Pm-3m Pd3Sn(110) on Pnma Sr3GeO(100) / r2SCAN+rVV10 (remark: this method failed a lab check: work of separation) / work of separation: 2.21 J/m²
TaSb2(10-1) (C2/m) on Sr4As2O(001) (I4/mmm) / r2SCAN+rVV10 / shortest distance across: 2.66 Å / interface dipole: 1.82 eV
interface between a-Zr0.6Ca0.4O1.6 and GaN / dielectric-dependent PBE0 (remark: a learned potential made the glass) / calculated insulator gap: 5.794 eV
AuIn2(111)–1L PdS2 interface / r2SCAN+rVV10 with HSE06 band edges (remark: this method failed a lab check: a barrier's change between two contacts, against spectra) / electron barrier: 0.469 eV / hole barrier: 1.768 eV